First-principles data

Formula; Space group; Functional; Result
cubic IrZn7; Fm-3m; DFT-r2SCAN; "volume-specific absorption cross-section σ_abs/V of a small sphere in H₂O (400–700 nm) 14 μm²/μm³; volume-specific absorption cross-section σ_abs/V of a small sphere in H₂O (700–1350 nm) 4.8 μm²/μm³"
tetragonal LaIrGeN; P4/nmm; DFT-r2SCAN; density of states at the Fermi energy 0.27 per eV per atom
tetragonal La5Cu4P4O4Cl2; I4/mmm; DFT-r2SCAN; "5d-projected local density of states at the Fermi level per eV per lanthanum atom 0.080; 4f-projected local density of states at the Fermi level per eV per lanthanum atom 0.049; 3d-projected local density of states at the Fermi level per eV per copper atom 0.23; 3p-projected local density of states at the Fermi level per eV per phosphorus atom 0.52; 2p-projected local density of states at the Fermi level per eV per oxygen atom 0.024; 3p-projected local density of states at the Fermi level per eV per chlorine atom 0.002"
triclinic TlPdTc2O8; P-1; DFT-r2SCAN; separation of the two highest valence bands in the VBM spin channel 0.71 eV